Calculated properties

formula & case & theory & remark & mean effective coordination number of Ge & mean bond length of Ge [Å] & mean Bader charge of Ge [e] & mean change in the bond vectors far from the dopants [Å] \\
\hline
free-standing Hf₀.₅Zr₀.₅O₂ slab (parent phase: monoclinic P21/c, orientation: (001), cation layers: 6) & Hf and Zr in alternate planes, 2×1 cell, bare, doped with 1 Ge for Hf per 53 Å² cell, dopants in the second cation layer at the face with the lower vacuum level before doping & r²SCAN+rVV10 & not checked against measurements & 4.9 & 1.874 & 2.48 & 0.02 \\